DFT results

Calculations on Sr2Ni4Si3Ge in Amm2 with HSE03 yield an atomic volume of 17.0 Å³ per atom.

With HSE06 hybrid DFT, we obtain for Fe2Co in I4/mmm, no. 139 (at 8 GPa) a lowest zone-centre optic mode frequency (negative when imaginary) of 266.4 1/cm.